W2MoVO8, (010)-cut slab, ca. 10 Å thick, in the ordered crystal's own setting, outermost O sites occupied by Se / GGA-PBEsol (remark: doubtful) / work function φ: 4.7 eV
Mg3La3Pt2Pd(10-10) slab (P-62m, no. 189), t_film = 19.8 Å / GGA-PBEsol / work function φ: 2.8 eV
TiCoPtGa, (100)-cut slab, about 10 Å thick, with indium in place of the outermost gallium / HISS / work function φ: 4.4 eV
Ti3AlO (Cmcm), (110) surface, 8.7 Å film / GGA-PBEsol / work function φ: 3.5 eV
CoNiSi(110) slab (Pnma, no. 62), t_film = 4.4 Å / r2SCAN meta-GGA / work function φ: 4.8 eV
Y4ZnAl3(110) slab (P4/mmm, no. 123), t_film = 10.0 Å / r2SCAN+SOC / work function φ: 3.4 eV
Ta2Ir2AlSb(110) slab (I-42d, no. 122), t_film = 4.3 Å / r2SCAN+D3(BJ)-ATM / work function φ: 4.4 eV
Mg2IrZn2(001) slab (C2/c, no. 15), t_film = 9.9 Å / r2SCAN meta-GGA / work function φ: 4.0 eV
CaLa2As2(100) slab (P4/mbm, no. 127), t_film = 12.0 Å / r2SCAN+D3(BJ) / work function φ: 3.1 eV
HfTa2Ge2(100) slab (P4/mbm, no. 127), t_film = 10.4 Å / vdW-DF3-opt2 / work function φ: 4.6 eV
ScAu2Zn(110) slab (Fm-3m, no. 225), t_film = 9.2 Å / HSE06 hybrid DFT / work function φ: 4.0 eV
CaAgGe2 (P21/m), (010) surface, 4.2 Å film / r2SCAN meta-GGA / work function φ: 4.1 eV
Y4AgAl3 (P4/mmm), (110) surface, 7.5 Å film / HSE06 hybrid DFT / work function φ: 3.6 eV
Hf3TiTe8, arsenic-for-tellurium substitution (As_Te) (next to 3 Hf) in a sheet, 1 in every 24 substituted / DFT-LDA / work function φ: 5.3 eV
Ca6Sn2O (Fm-3m), (111) surface, 22.5 Å film / PBEsol+D3(BJ) / work function φ: 3.3 eV
Sc3Zr2N4(10-11) slab (R-3m, no. 166), t_film = 8.3 Å / HSE06 hybrid DFT / work function φ: 3.7 eV
Sr3In4Ga2(010) slab (C2/m, no. 12), t_film = 4.9 Å / HSE06 hybrid DFT / work function φ: 3.2 eV
Fe7Si (I4/mmm), (100) surface, 3.9 Å film / GGA-PBEsol / work function φ: 4.9 eV
PtPdCu2(110) slab (Fm-3m, no. 225), t_film = 6.3 Å / HSE06 hybrid DFT / work function φ: 5.3 eV
L21 MnRh2Al(110) slab, t_film = 6.3 Å / DFT-LDA / work function φ: 4.7 eV
Sc3Zn2Ga(11-20) slab (P-3m1, no. 164), t_film = 4.7 Å / r2SCAN meta-GGA / work function φ: 3.7 eV
LaZnRhGe2 (I-4m2), (100) surface, 4.2 Å film / GGA-PBEsol / work function φ: 3.8 eV
V2Co2Au (P4/mbm), (100) surface, 13.6 Å film / HSE06 hybrid DFT / work function φ: 4.1 eV
Sc2SbSe (Pnma), (001) surface, 6.7 Å film / HSE06 hybrid DFT / work function φ: 2.2 eV